AuInB2C2 [P-3m1], at 3 GPa
functional: revTPSS
electronic DOS in a window of about ±0.2 eV centered on the Fermi energy: 0.189 states/eV per atom

V2S5 [I4/mmm], P = 1.5 GPa
functional: DFT-PBE
electronic DOS in a window of about ±0.2 eV centered on the Fermi energy: 0.648 states/eV per atom

WVP2Br2 [P-6m2]
functional: rev-vdW-DF2
remark: doubtful
ρ: 6.789 g/cm^3
average distance from each atom to its closest neighbor: 2.498 Å
unit-cell edge length a: 3.232 Å
c-axis length: 12.34 Å
V-site bond length averaged over the 6 nearest neighbours: 2.529 Å

AgGa3 [P63/mmc]
functional: DFT-PBEsol
remark: doubtful
electronic DOS in a window of about ±0.2 eV centered on the Fermi energy: 0.348 states/eV per atom

Sc2Ge2Te5 [P-3m1], under biaxial strain of +2% in the (0001) plane
functional: rev-vdW-DF2
V/N: 29 Å3/atom

TaW3Si3Ge [Pmm2]
functional: PET-MAD-S 1.6 (machine-learned potential)
bulk modulus K: 196 GPa

InGaAlP3 [P3m1]
functional: DFT-PBE
ΔHf: -0.4 eV atom⁻¹

In3AlP2As2 [Cm], under biaxial strain of -1% in the (001) plane
functional: PW91
directional harmonic mean hole mass ⟨1/mh*⟩⁻¹: 0.121 m0